## gaseous TaClBr4, name: tetrabromochlorotantalum
PBE0-D3(BJ)//ωB97X-D3(BJ) results
remark: not checked against measurements
IE_v: 9.91 eV
adiabatic ionisation energy to the rearranged cation: 9.21 eV
EA (vertical): 2.43 eV
adiabatic electron affinity (EA_a): 2.69 eV
vertical detachment energy (VDE) of the anion: 2.87 eV

## gaseous In(OiPr), name: isopropoxoindium
B2GP-PLYP-D3(BJ)//ωB97X-D3(BJ) results
remark: not checked against measurements
IE_v: 8.60 eV
first adiabatic ionization energy: 8.27 eV
adiabatic electron affinity (EA_a): 0.15 eV
vertical detachment energy (VDE) of the anion: 0.21 eV